GaN/SiO2 heterostructure formed on the polar surfaces of GaN, Ga atom (bonded to 3 N at 1.85 to 1.87 Å; 0.0 Å from the defect's centre; 1.1 Å into the GaN from the interface at the Ga face (0001) of GaN) at a Ga dangling bond (backed by three N) (charge +1; 1.1 Å into the GaN from the interface at the Ga face (0001) of GaN) in a stack | HSE06 (remark: one small model of the interface) | ground-state intrinsic atomic orbital (IAO) charge on the gallium atom: 0.98 e
Al0.25Ga0.75N/GaN(0001) with the Al0.25Ga0.75N coherently strained to the substrate, Ga atom (bonded to 3 N at 1.97 to 2.10 Å and 1 Ga at 2.67 Å; 1.8 Å from the defect's centre; 3.9 Å into the GaN from the interface at the N face (000-1) of GaN) at an N vacancy (charge -1; 3.6 Å into the GaN from the interface at the N face (000-1) of GaN) in a stack | HSE06 (remark: one small model of the interface; the alloy is an ordered stand-in) | ground-state intrinsic atomic orbital (IAO) charge on the gallium atom: 0.55 e
HfO2-on-GaN heterostructure with (0001) substrate orientation, Ga atom (bonded to 3 N at 1.92 to 1.95 Å and 1 O at 1.97 Å; 4.0 Å from the defect's centre; 0.9 Å into the GaN from the interface at the Ga face (0001) of GaN) at an O vacancy (charge +2; 2.5 Å into the amorphous HfO2 from the interface at the Ga face (0001) of GaN) in a stack | HSE06 (remark: one small model of the interface) | ground-state intrinsic atomic orbital (IAO) charge on the gallium atom: 0.90 e
amorphous Al2O3 on amorphous InGaZn4O7, Ga atom (bonded to 4 O at 1.82 to 1.86 Å; 2.9 Å from the defect's centre; 0.5 Å into the amorphous InGaZn4O7 from the interface) at interstitial O (charge 0; 0.3 Å into the amorphous Al2O3 from the interface) in a stack | HSE06 (remark: one small model of the interface) | ground-state intrinsic atomic orbital (IAO) charge on the gallium atom: 1.10 e